The reaction Ru(dmbd)(CO)3 → Ru(dmbd)(CO)3* (between the inhibitors; Ru(dmbd)(CO)3 = tricarbonyl(2,3-dimethylbutadiene)ruthenium) at a full inhibitor layer of ethanol (bound by EtOH → C2H5O* + ½ H2; 5.7 per nm²), less one molecule per cell, on clean (0001) facet of Ru (simulation cell cross-section 1.57 nm²) was studied in optB88-vdW//r2SCAN+rVV10 (remark: not checked against measurements; the inhibitors move aside, over an unknown barrier; the top may be a constrained point on the way into the layer), where its transition-state energy relative to the separated reactants equals 1.23 eV and its activation energy E_a referenced to the adsorbed state equals 1.78 eV.
The reaction Si-O + HF → Si-F + H-O of one molecule with one Si-O bond in a-SiO2 (one bond selected for low E_TS, r = 1.63 Å, CN(attacked Si) = 4 O, CN(leaving O) = 2 Si, θ(Si–O–Si) = 125°) was studied in rev-vdW-DF2 on r2SCAN+rVV10 geometries (remark: barely checked against measurements; a learned potential made the glass; probably about 0.2 eV too low, to judge by coupled cluster on molecules), where its E_TS (vs. free gas + empty glass) equals 0.49 eV and its reaction barrier measured from the molecule's most stable state beside the bond equals 0.84 eV.
Within HSE06-D3(BJ)//r2SCAN+rVV10, the reaction [C5HF6O2]* + MoO2Cl2 → Cl* + [C5HF6O2]MoO2Cl at a full inhibitor layer of hexafluoroacetylacetone (enol) (bound by Hhfac + NH2* → C5HO2F6* + NH3; 1.7 per nm²), less one molecule per cell, on amorphous Si3N4 film surface with NH2 and NH site densities of 4.3 and 4.3 nm⁻², respectively (simulation cell cross-section 1.16 nm²) (remark: not checked against measurements; its edge-sharing tetrahedra may be unusually reactive; one patch of a glass that a learned potential made; the slab has a lower form) is found to have a transition-state energy relative to the separated reactants of 1.30 eV, an activation energy E_a referenced to the adsorbed state of 2.68 eV, an energy change of reaction from isolated reactants to adsorbed products of -0.35 eV and an overall reaction energy, separated reactants to separated products of 0.46 eV.
Within rev-vdW-DF2//r2SCAN+rVV10, the reaction Hf(NMe2)4 → Hf(NMe2)3* + NMe2* (Hf(NMe2)4 = tetrakis(dimethylamido)hafnium) at a full inhibitor layer of trimethoxy(phenyl)silane (bound by SiPh(OMe)3 → SiC9H13O3* + ½ H2; 1.3 per nm²) on clean (110) facet of W (simulation cell cross-section 1.48 nm²) (remark: not checked against measurements) is found to have a transition-state energy relative to the separated reactants of 0.28 eV, an activation energy E_a referenced to the adsorbed state of 1.21 eV, an increase in TS energy caused by the inhibitor, relative to the uninhibited surface, each at its best site of 3.28 eV and an energy change of reaction from isolated reactants to adsorbed products of -0.83 eV.
Within HSE06-D3(BJ)//r2SCAN+rVV10, the reaction O-H* + HfCp2Cl2 → O-Hf(C5H5)Cl2* + CpH (HfCp2Cl2 = dichlorobis(cyclopentadienyl)hafnium) at a full inhibitor layer of aniline (bound by aniline + OH* → C6H6N* + H2O; 4.2 per nm²), less one molecule per cell, on OH-terminated amorphous HfO2 (6.7 OH nm⁻²) (simulation cell cross-section 1.19 nm²) (remark: not checked against measurements; from a constrained structure, not a true saddle; one patch of a glass that a learned potential made) is found to have a transition-state energy relative to the separated reactants of 1.51 eV, an activation energy E_a referenced to the adsorbed state of 2.55 eV and an increase in TS energy caused by the inhibitor, relative to the uninhibited surface, each at its best site of 2.35 eV.
Within optB88-vdW//r2SCAN+rVV10, the reaction O-[C4H12NSi]* + Ru(EtCp)2 → O-Ru(EtCp)* + [C4H12NSi]EtCp (Ru(EtCp)2 = bis(ethylcyclopentadienyl)ruthenium) at a full inhibitor layer of bis(dimethylamino)dimethylsilane (bound by SiMe2(NMe2)2 + H* → SiC4H12N* + C2H7N; 1.8 per nm²) on OH-terminated amorphous Al2O3 (7.2 OH nm⁻²) (simulation cell cross-section 1.11 nm²) (remark: not checked against measurements; from a constrained structure, not a true saddle; one patch of a glass that a learned potential made; the slab has a lower form) is found to have a transition-state energy relative to the separated reactants of 5.01 eV and an activation energy E_a referenced to the adsorbed state of 5.97 eV.
The reaction Ru(EtCp)(dmpd) → Ru(dmpd)* + EtCp* (Ru(EtCp)(dmpd) = (2,4-dimethylpentadienyl)(ethylcyclopentadienyl)ruthenium) at a full inhibitor layer of ethanol (bound by EtOH → C2H5O* + ½ H2; 6.7 per nm²), less one molecule per cell, on clean TiN(100) (simulation cell cross-section 1.78 nm²) was studied in rev-vdW-DF2//r2SCAN+rVV10 (remark: not checked against measurements; a surface atom is drawn up, over an unknown barrier; from a constrained structure, not a true saddle; its electronic state is in doubt), where its transition-state energy relative to the separated reactants equals 4.06 eV, its activation energy E_a referenced to the adsorbed state equals 4.67 eV and its increase in TS energy caused by the inhibitor, relative to the uninhibited surface, each at its best site equals 3.45 eV.